Hf2Te in I4/mmm / r2SCAN+rVV10 / magnetic moment: 0.0 μB/atom
RaCu in R-3m / r2SCAN+rVV10 / magnetic moment: 0.0 μB/atom
Y2Tc in I4/mcm / DFT-PBE / magnetic moment: 0.0 μB/atom
Y5IrPt2Sb2 in Cmcm / r2SCAN+rVV10 / magnetic moment: 0.0 μB/atom